Calculated properties

1. a free-standing (101) film of 8 cation layers cut from polar orthorhombic (Pca21) HfO2, polar axis c, at -1.5% biaxial strain, bare: r2SCAN+rVV10 (remark: not checked against measurements; it may have no barrier to the lower form; only metastable) interplanar spacing of cation planes 7 and 8, indexed from the surface the polarization points toward 1.656 Å